[DFT (r2SCAN)] VTa2NbC4 (space group R3m), neutral Nb vacancy, 32-atom cell, from the pure elements: formation energy = 4.43 eV
[DFT-PBEsol] FeSeS (space group P2_13, #198), neutral vacant selenium site (Va_Se), 24-atom supercell, referenced to the pure elements (remark: doubtful): formation energy = 3.51 eV